{"compound": "InAlPSb", "space_group": "P3m1, trigonal", "system": "+1.5% isotropic strain within the (11-20) plane", "method": "DFT (PBEsol)", "E_strained − E_unstrained [meV/atom]": 4.226, "mean in-plane stress σ_∥ (positive = tensile) [GPa]": 1.674}
{"compound": "Pd5AuSn2", "space_group": "Amm2, orthorhombic", "method": "PW91", "electronic DOS in a window of about ±0.2 eV centered on the Fermi energy [states/eV per atom]": 0.374}
{"compound": "Sn5GeSi4", "space_group": "Imm2, orthorhombic", "method": "DFT (LDA)", "remark": "without LO-TO splitting", "highest-frequency Γ mode without LO–TO splitting [cm^-1]": 378}
{"compound": "Sr2HfSnO6", "space_group": "P4/m, tetragonal", "method": "DFT (PBE)", "calculated band gap [eV]": 3.3}
{"compound": "AlB2-type TiB2", "space_group": "P6/mmm", "method": "DFT (LDA)", "D(E_F) [states/eV per atom]": 0.131, "VRH shear modulus G [GPa]": 277.9, "aggregate Young's modulus Y (VRH) [GPa]": 626.6, "second-order elastic constant C11 [GPa]": 699.6, "second-order elastic constant C12 [GPa]": 79.42, "second-order elastic constant C13 [GPa]": 122.5, "lab value": "shear modulus 263 GPa (isotropic average), Young's modulus 570 GPa (ceramic, commercial tile, manufacturer's static value), C11 671 GPa (hexagonal), C12 48 GPa (single crystal, dynamic resonance), C13 99 GPa (hexagonal)"}
{"compound": "γ-titanium monohydride", "space_group": "P42/mmc, tetragonal", "system": "+2.4% isotropic strain within the (001) plane", "method": "DFT (r2SCAN)", "a-axis lattice constant [Å]": 3.021, "c lattice constant [Å]": 4.462, "theoretical density [g/cc]": 3.987, "nearest-neighbor distance averaged over all atoms [Å]": 1.878, "minimum distance from Ti to its nearest neighbors [Å]": 1.878, "maximum distance from Ti to its first-shell neighbors [Å]": 1.878}
{"compound": "RbK5I6", "space_group": "C2/m", "method": "PBE+D3(BJ)", "conduction-band effective mass [m₀]": 0.32}
{"compound": "InGa2As3", "space_group": "P63mc, hexagonal", "system": "fixed InGa2Sb3 cell", "method": "PET-OMat-S+D3(BJ) (machine-learned potential)", "second-order elastic constant C44 [GPa]": 22.72, "ν (Hill average)": 0.018, "aggregate compressional wave velocity V_P [km/s]": 3.465, "shear sound speed (polycrystalline) [km/s]": 2.428, "θ_D from the mean sound velocity [K]": 250.1}
{"compound": "Ga2AlN3", "space_group": "Imm2, orthorhombic", "system": "under uniaxial strain of +2% in the [010] direction, other dimensions fixed", "method": "DFT (r2SCAN)", "static relative permittivity": 9}
{"compound": "GdScF6", "space_group": "P-3m1, trigonal", "method": "DFT (PBE)", "cell volume per atom [Å3/atom]": 14}
{"compound": "TaMo2ReS8", "space_group": "Pmm2, orthorhombic", "method": "PBE+D3(BJ)", "ΔE_f [eV per atom]": -1.0}
{"compound": "Sn2PbSi", "space_group": "P3m1", "method": "PET-OMAD-S (machine-learned potential)", "ΔE_f [eV per atom]": 0.2}
{"compound": "CaBi2O4", "space_group": "R3m, rhombohedral", "method": "CHGNet 0.3.0 (machine-learned potential)", "cell volume per atom [Å3/atom]": 18}
{"compound": "WSb", "space_group": "P-6m2, hexagonal", "system": "under 10 GPa", "method": "DFT (PBE)", "electronic DOS in a window of about ±0.2 eV centered on the Fermi energy [states/eV per atom]": 0.858, "Fermi-surface average of v_F [10⁵ m/s]": 5.331}
{"compound": "GaAlSb2", "space_group": "P-4m2, tetragonal", "method": "DFT (r2SCAN)", "ΔE_f [eV per atom]": -0.2}
{"compound": "ScYAl2N4", "space_group": "P2/m, monoclinic", "system": "fixed ScInAl2N4 cell", "method": "PET-MAD-S 1.6 (machine-learned potential)", "bulk modulus B [GPa]": 252}